Calculated properties

## C15H11AgCl3N5O3 [P-1]
r2SCAN+rVV10 results
G: 7.2 GPa
E-modulus: 19.4 GPa
lateral contraction ratio ν: 0.34
D_calc: 2.06 g/cc
hydrostatic bulk modulus: 15.9 GPa
A^U: 4.4

## ordered Ba0.2Sr0.8In [P4/mmm]
r²SCAN results
G: 20.3 GPa
E-modulus: 48.3 GPa
lateral contraction ratio ν: 0.19
D_calc: 5.07 g/cc
hydrostatic bulk modulus: 26.0 GPa
A^U: 0.67